rev-vdW-DF2 run on surface-bound SiH3CH3 on silicon-terminated NbSi2(10-12) finished: shortest adsorbate-surface Si-Si bond length = 2.67 angstrom, shortest Si–Nb bond length between adsorbate and surface = 2.77 angstrom, shortest H–Nb bond length between adsorbate and surface = 1.91 angstrom, C–H bond length in the adsorbate = 1.10 angstrom, C–Si bond length in the adsorbate = 1.89 angstrom, longest Si–H bond in the adsorbed species = 1.70 angstrom
r2SCAN + transition-state theory with r2SCAN vibrations run on single Pt adatom on the Si-terminated I4/mmm Pt2Si(001) surface, ideal cut, lowest-energy termination (remark: this method missed its lab check on pure metals' adatoms; this ideal face wouldn't be stable in equilibrium) finished: common logarithm of the diffusion coefficient of the individual defect in cm²/s at 300 °C = -6.5, log10 of the surface-layer thickness–diffusivity product for mass transport (δD, cm^3 s^-1), 100 °C, at exact stoichiometry = -23.8, log10 of the surface-layer thickness–diffusivity product for mass transport (δD, cm^3 s^-1), 300 °C, at exact stoichiometry = -18.9, log10 of the surface-layer thickness–diffusivity product for mass transport (δD, cm^3 s^-1), 400 °C, at exact stoichiometry = -17.6
RPBE//rev-vdW-DF2 run on BH2N(C(CH3)(NCH3))(CH3) adsorbed on Ru(10-15) (remark: the same calculation in rev-vdW-DF2 missed its lab check) finished: Ead (negative = bound) = -1.53 eV, formation energy ΔEf with respect to gaseous BH3, NH3, CH4 and H2 = 2.52 eV
r2SCAN+rVV10 run on densified non-crystalline SiO2, one CO molecule, at one cell's bottleneck, in a ring of 9 Si and 9 O atoms, centred 2.12 Å from the nearest atom of the undisturbed glass, closest contact C to O 2.38 Å (remark: the glass is a bond-switching model) finished: hop length = 3.5 angstrom, maximum net displacement of a glass atom in the jump over the barrier = 0.5 angstrom, barrier height of that single hop above the higher of its two minima, at coarser numerical settings = 0.18 eV, hopping barrier for that one jump from its deeper minimum, using coarser settings = 1.06 eV
r2SCAN+rVV10 run on rearranged form of bare C54-TiSi2(001), after adsorbing 7.7 Cl per nm², 1.57 nm² cell (remark: a rebuilt layer, which a real surface needn't reach; from a provisional projection) finished: mean Cl-Ti ICOHP (added Cl bonded to 1 Si and 1 Ti) = -2.22 eV, mean Cl-Ti bond order ICOBI (added Cl bonded to 1 Si and 1 Ti) = 0.40, mean Cl-Si ICOHP (added Cl bonded to 1 Si and 1 Ti) = -3.71 eV, mean Cl-Si bond order ICOBI (added Cl bonded to 1 Si and 1 Ti) = 0.49
r2SCAN with half a core hole run on amorphous In-Ga-Zn oxide (In:Ga:Zn = 3:1:1), O atom (neighbours Ga at 1.86 Å (which has 4 O), Ga at 2.06 Å (4 O), In at 2.18 Å (6 O), In at 2.33 Å (6 O); 2.35 Å from the defect) at an O vacancy (charge 0; the missing O was bonded to 1 In and 2 Ga; nearest metals Ga at 1.6 Å, In at 1.7 Å, Ga at 2.4 Å, Zn at 2.6 Å and In at 3.4 Å), 1 eV broadening, energy scale calibrated to ZnO's measured peak (remark: not checked against measurements; a learned potential made the glass) finished: cross section at the 1st of 2 maxima in the O K-edge NEXAFS spectrum = 1.13 Mb, oxygen K-edge photoabsorption cross section at peak 2 of 2 = 1.37 Mb
DFT-r2SCAN run on InAs:C (F-43m, N_C = 6.6×10²⁰ cm⁻³, 3.7% of As sites), periodic array of neutral dopants, at the undoped r2SCAN+rVV10 lattice (remark: the same calculation in HSE06 missed its lab check) finished: change in m_opt with SOC relative to without SOC (undoped host, RBA, matched hole density) = 23 %
r2SCAN+rVV10 run on polar orthorhombic (Pca21) Hf0.5Zr0.5O2 with Gd on 12.5% of the cation sites and compensating vacancies on 3.12% of the O sites, (111) film at +2% biaxial strain, one quasi-random Hf14Zr14Gd4O62 cell (remark: not checked against measurements; the polar phase is strongly distorted) finished: a-axis lattice parameter = 5.291 angstrom, b lattice parameter = 5.134 angstrom, c = 5.162 angstrom